Simulation summary

We ran DD-PBE0 on HSE06 geometries on an iron-for-aluminum substitution (FeAl) in α-aluminum(III) oxide (charge +1, spin 1, about C1 symmetry, nucleus: O with 3 Al at 1.89 to 2.01 Å and 1 Fe at 1.91 Å, 1.91 Å from the atom with the most spin) and found that its isotropic ¹⁷O hyperfine coupling a is 0.01 MHz, its axial ¹⁷O hyperfine coupling b (A∥ = a + 2b) is 3.82 MHz, its quadrupole coupling eQVzz/h of ¹⁷O is -4.36 MHz and its net spin on the atom (in its Voronoi cell) is -0.022 electrons.
We ran r2SCAN on HSE06 geometries on an oxygen self-interstitial (Oᵢ) in α-quartz silicon(IV) oxide (charge -1, spin 1/2, about C1 symmetry, nucleus: O with 2 Si at 1.60 Å, 2.73 Å from the atom with the most spin) (remark: in a test radical the isotropic part was over 25% off the all-electron value) and found that its isotropic ¹⁷O hyperfine coupling a is -8.63 MHz and its axial ¹⁷O hyperfine coupling b (A∥ = a + 2b) is -2.14 MHz.
When Al on Hf's site in HfO2 (Pca21) (charge 0, spin 1/2, about C1 symmetry, nucleus: O with 3 Hf at 2.02 to 2.10 Å, 2.8 Å from the atom with the most spin) is calculated with r2SCAN on HSE06 geometries (remark: a lower, rearranged state exists; the electron may be partly the host's own; in a test radical the isotropic part was over 25% off the all-electron value), the isotropic ¹⁷O hyperfine coupling a is -3.59 MHz and the axial ¹⁷O hyperfine coupling b (A∥ = a + 2b) is -3.39 MHz.